According to hybrid DFT (HSE06), cubic pyrochlore Ca2Ta2O7 (+1.6% uniaxial strain along [111], other dimensions held) has a mean distance to the nearest neighbour of 2.057 Å, a shortest distance from Ta to its first shell of neighbours of 1.971 Å and a longest distance from Ta to its first shell of neighbours of 1.991 Å.
At the r2SCAN-L level, IrCo8 (I4/mmm, no. 139) (at 12 GPa) shows a density of states within about 0.2 eV of the Fermi level of 1.107 states/eV per atom, a spin polarisation near the Fermi level of -56.35 % and a largest spin moment on one atom of 1.675 μB.
At the DFT (r2SCAN) level, In2Al4P3Sb3 (P-4m2, no. 115) shows a density of 4.175 g/cm³, a mean distance to the nearest neighbour of 2.513 Å, a lattice constant a of 4.201 Å, a lattice constant c of 17.93 Å and a mean distance from the In site to its 4 nearest neighbours of 2.671 Å.
At the DFT (r2SCAN) level, Y2CoNi4Si3 (P-4m2) (+2% uniaxial strain along [100]) shows a volume of 14.8 Å³ per atom.
According to AM05, TiWCSi (R3m) (+2.4% biaxial strain in the (0001) plane) has a density of states within about 0.2 eV of the Fermi level of 0.631 states/eV per atom and a mean Fermi velocity of 3.428 10⁵ m/s.
According to GAM, Ga3B3As4Sb2 (P3m1, no. 156) (-3.6% biaxial strain in the (0001) plane) has an energy relative to the unstrained cell of 25.43 meV/atom and a mean in-plane stress, positive in tension of -5.768 GPa.
According to B1WC, In6AlGaSb8 (Amm2, no. 38) has a theoretical band gap of 0.54 eV.
According to DD-PBE0, NaSrPbNbO6 (F-43m, no. 216) has a theoretical band gap of 3.68 eV.
At the MACE-MPA-0 (machine-learned potential) level, HfSeH2 (R3m, no. 160) shows a formation energy of -0.81 eV per atom.
At the DFT (r2SCAN) level, In4BNP4 (R3m, no. 160) (-3.6% uniaxial strain along [0001], other dimensions held) shows an energy relative to the unstrained cell of 17.08 meV/atom and a uniaxial stress, positive in tension of -7.334 GPa.
At the SCAN+rVV10 level, Mg4IrPtAl2 (P-6m2) (+1% biaxial strain in the (0001) plane) shows a volume of 17.3 Å³ per atom.
According to DFT (LDA), RbBrCl2 (R-3m) has a volume of 27.2 Å³ per atom.